Calculated properties

[HSE06] K8Pb2O9 [P1]: calculated least direct gap = 2.72 eV, calculated band gap with spin-orbit coupling = 2.70 eV